First-principles data

formula	symmetry	theory	formation energy [eV/atom]	lab value
Cs3AgP2O8	C2/m, No. 12	DFT-r2SCAN	-2.02	-
C13H8Br3CuN2O	Pc, No. 7	r2SCAN+rVV10	-0.07	-
MnNa2P5O15	P21/m, No. 11	r2SCAN+U	-2.42	-
K3Ag2O4	Cmcm	DFT-r2SCAN	-0.92	-
C16H12N4O22Rb2U	P-1, No. 2	r2SCAN+U	-1.07	-
scheelite CrCaO4	-	DFT-r2SCAN	-2.50	CrCaO4 (I41/amd): formation enthalpy = -1379.1 kJ/mol (single crystal, 298 K)
Sn15La4Ca	P4/mmm, No. 123	DFT-r2SCAN	-0.52	-
Au2Ni7	P-31m, No. 162	DFT-r2SCAN	0.15	-
Al2TeO6	P321, No. 150	DFT-r2SCAN	-2.31	-
BiAgSrSe3	P21/m, No. 11	r2SCAN+rVV10	-0.98	-
Ga3Ba	P63/mmc, No. 194	DFT-r2SCAN	-0.43	-
Al3CuNi2Sc3	P-62m, No. 189	DFT-r2SCAN	-0.58	-
GdKFr2Cl6	Fm-3m, No. 225	r2SCAN+rVV10	-2.50	-
AlCo10B3	Fm-3m, No. 225	DFT-r2SCAN	-0.14	-
Fe5B2	Cmmm, No. 65	DFT-r2SCAN	-0.19	-
CuCo4	I4/m, No. 87	DFT-r2SCAN	0.09	-
Tl4VF7	C2/m	r2SCAN+U	-2.36	-
Ga5Cu6Ca3	Immm, No. 71	DFT-r2SCAN	-0.33	-
In3Pd2Y	Immm, No. 71	DFT-r2SCAN	-0.65	-
ZrTaFe	Imma	DFT-r2SCAN	-0.06	-
HgMnBr4	R-3m	r2SCAN+U+rVV10	-0.89	-
BiGaAu2	C2/m, No. 12	DFT-r2SCAN	-0.06	-
GaAg3Pd4	I4/mmm, No. 139	DFT-r2SCAN	-0.26	-
K3Eu(BO3)2	Pnnm	DFT-r2SCAN	-2.54	-
Ga8Au4SrSi	P4mm, No. 99	DFT-r2SCAN	-0.34	-
FeMnSb	F-43m, No. 216	DFT-r2SCAN	0.01	-
PbZrY	P4/nmm, No. 129	DFT-r2SCAN	-0.57	-
Au2NiBa6	Pnnm, No. 58	DFT-r2SCAN	-0.35	-
Pd2Mg2Sr	I4/mmm, No. 139	DFT-r2SCAN	-0.58	-
GaZn2NiSr	Imm2, No. 44	DFT-r2SCAN	-0.26	-
IrAcRa2O6	R-3, No. 148	DFT-r2SCAN	-2.43	-
Mg2MoNi9	R3m	DFT-r2SCAN	-0.05	-